Computed values

According to PBEsol ΔSCF on r2SCAN+rVV10 geometries, an In atom (in C2H6In; bonded to 2 C, and to 2 O of the surface) of the adsorbed product of the step O-H* + InMe3 → O-InMe2* + CH4 on Ge(100)-(2×1) with one OH and one H coadsorbed on each dimer in a non-alternating arrangement along the row (coverage = 0.78/nm2) (remark: not checked against measurements; the product may have lower forms) has a core-level In 3d5/2 binding-energy shift (relative to In bonded to 3 C in gaseous InMe3) of -1.36 eV.
According to transition-state theory with Eckart tunneling on ωB97M-V//ωB97X-D3(BJ), the homogeneous gas-phase protolytic reaction between AlFI2 and HI producing AlI3 and HF (remark: this method missed its lab check on rates) has a log10 of the rate constant in cm³ molecule⁻¹ s⁻¹ (100 °C, high-pressure limit) of -15.5, a log10 of the rate constant in cm³ molecule⁻¹ s⁻¹ (200 °C, high-pressure limit) of -14.9, a log10 of the rate constant in cm³ molecule⁻¹ s⁻¹ (300 °C, high-pressure limit) of -14.6 and a log10 of the rate constant in cm³ molecule⁻¹ s⁻¹ (400 °C, high-pressure limit) of -14.4.
According to LAK on r2SCAN geometries, a Zn atom (bonded to 4 O; 3.78 Å from the defect) at interstitial H (charge -1; as a hydroxyl; nearest metals Zn at 2.1 Å, Zn at 2.3 Å, Zn at 2.4 Å, In at 2.5 Å and In at 2.7 Å) in amorphous In-Ga-Zn-O (In:Ga:Zn = 2:1:3) (remark: such values missed their lab check; a learned potential made the glass; the structure isn't a minimum in HSE06; metals trap two of the electrons, and in HSE06 such forms are almost never as stable as charge +1; includes a lasting rearrangement of the glass) has a quadrupole coupling C_Q of ⁶⁷Zn of 22.2 MHz.
According to PBEsol, rutile TiO2 with 1 Dy for Ti and 1 interstitial H in 16 formula units (lowest arrangement found, stress-free, space group P1, the ideal rutile cell's axes a ≤ b, single domain at 0 K and fixed strain) (remark: the same calculation in r2SCAN+rVV10 missed its lab check; the rutile cell can't hold a distortion that may lower it; the cell is polar, so this may be a frozen ferroelectric's response; undoped rutile TiO2 comes out much too soft) has a lowest principal static permittivity of 169, a middle principal static permittivity of 237 and a highest principal static permittivity of 298.
At the RPBE//rev-vdW-DF2 level, the reaction Ru(cymene)(chd)* → Ru(cyclo[CH2CHCHCHCHCH])(cymene)* + H* on Ru(0001) precovered with 7.5 O per nm² (1.59 nm² cell, chd: 1,3-cyclohexadiene, cymene: p-cymene) (remark: any barrier to entering the layer is left out) shows an energy of the transition state relative to the gas-phase reactant of 1.41 eV.
At the HSE06 ΔSCF on r2SCAN+rVV10 geometries level, a Co atom (in C12H10Co2O6; bonded to 6 C and Co) of reacted dicobalt hexacarbonyl tert-butylacetylene (rearranged) on hydroxylated monoclinic ZrO2(-111), with 4.5 bridging OH per nm² (coverage 0.75 per nm²) (remark: not checked against measurements; other products may be lower; less sure for a transition metal in a compound) shows a core-level Co 2p3/2 binding-energy shift (relative to Co bonded to 5 C and Co in gaseous CCTBA) of -0.82 eV.
At the rev-vdW-DF2 level, solid Pb(C4H10NS)2 (C4H10NS has SMILES CN(C)CC[S-]) (molecular crystal, space group P212121, 4 formula units per primitive cell) shows a mean Pb-S bond length of 2.691 Å, a mean Pb-N bond length of 2.633 Å, a shortest intermolecular S-H contact of 2.78 Å, a shortest intermolecular H-H contact of 2.17 Å, a shortest intermolecular C-H contact of 2.82 Å and a shortest intermolecular Pb-S contact of 3.89 Å.
At the HSE06 on r2SCAN geometries level, a Zn atom (bonded to 4 O at 1.91 to 2.06 Å) (the 2nd highest in coupling of 3 such) in Ga-Zn-O in the amorphous phase (Ga:Zn at. ratio 1:2) (defect-free, melt-quenched sample 4) (remark: such values missed their lab check; a learned potential made the glass) shows a quadrupole coupling C_Q of ⁶⁷Zn of -14.3 MHz.
According to r2SCAN, a H–La defect pair (H_i–La_Hf) in hafnia (Pca2_1, no. 29) (charge 0, C1 symmetry, atom: the defect's H, with 1 O, 2 Hf and 1 La as neighbours) has a distance H···O (to the nearest acceptor that the O-H faces) of 1.91 Å, a distance O···O (to the nearest acceptor that the O-H faces) of 2.62 Å and an angle O-H···O (to the nearest acceptor that the O-H faces) of 127 degrees.
According to optB88-vdW//rev-vdW-DF2, Co(tmeda)Cl2 adsorbed on Co/Si-terminated CoSi2(110) (tmeda: tetramethylethylenediamine) (remark: the same calculation in rev-vdW-DF2 missed its lab check; some starts fell apart, so it may be short-lived) has an adsorption energy (negative if bound) of -2.43 eV and a formation energy (against Co(s), CH4(g), NH3(g), HCl(g) and H2(g)) of 2.39 eV.
At the ωB97M-V//ωB97X-D3(BJ) level, gaseous Co(CO)(NO)(thf) (name: carbonyl(nitrosyl)(tetrahydrofuran)cobalt) (remark: not checked against measurements; spin-contaminated) shows a vertical ionization energy of 6.62 eV, an adiabatic ionization energy of 6.31 eV and an adiabatic electron affinity (the anion is in loosely held pieces) of 0.79 eV.
According to HISS, Sb incorporated on the Ga sublattice (SbGa) in monoclinic gallium(III) oxide (6-coordinate Ga site, mean Ga–O bond length 2.00 Å, spin-only moments 1 μB (charge +1) and 0 μB (charge 0)) (remark: one charge is never the lowest (negative U); such values missed their lab check) has a relaxation energy (charge +1, from the geometry of charge 0) of 1.41 eV, a Huang Rhys factor (charge +1, from the geometry of charge 0) of 33, an effective phonon energy (charge +1, along the +1/0 configuration coordinate) of 38 meV, a relaxation energy (charge 0, from the geometry of charge +1) of 1.33 eV, a Huang Rhys factor (charge 0, from the geometry of charge +1) of 30 and an effective phonon energy (charge 0, along the +1/0 configuration coordinate) of 39 meV.